With r2SCAN+rVV10, we obtain for a nanosheet of rhombohedral SnPS3 (R-3) (1-layer slab) a cleavage energy of 0.23 J/m2.